* 1T-hafnium diselenide, atomically thin sheet, 2 layers: PBE+D3(BJ) cleavage energy 0.46 J/m2
* zinc-blende Si₀.₅Ge₀.₅, (110) facet, 6.0 Å film, hydrogen-capped: PBE ionization potential 4.73 eV